First-principles data

When lutetium orthotantalate (LuTaO4) [I41/a] is calculated with MACE-MPA-0 (machine-learned potential), the heat of formation is -3.4 eV atom⁻¹. We ran HSE06+D3 on BSe [Fmm2] and found that its lattice parameter a is 3.219 Å, its cell length b is 14.79 Å, its unit-cell edge length c is 5.571 Å, its calculated density is 4.498 g/cm3, its average nearest-neighbor distance is 1.893 Å and its mean layer spacing is 7.393 Å. We ran DFT-PBEsol on the Al2Ag5(10-11) surface [R-3m] (10.0 Å thick) (remark: doubtful: the cells may differ in a second way, such as a distortion that only some of them made, so their differences needn't come from the stated change) and found that its vacuum work function is 4.4 eV. When the NiPd2Te2(010) surface [Ibam] (11.3 Å thick) is calculated with hybrid DFT (HSE06), the density of states N(E) averaged over approximately E_F ± 0.2 eV is 0.382 states/eV per atom.